- ThCr2Si2-type BaRu2As2 (I4/mmm): LDA (VWN) density of states within about 0.4 eV of the Fermi energy 0.420 states/eV per atom
- Zr2WGe2 (P4/mbm): DFT-HSE06 density of states within about 0.4 eV of the Fermi energy 0.263 states/eV per atom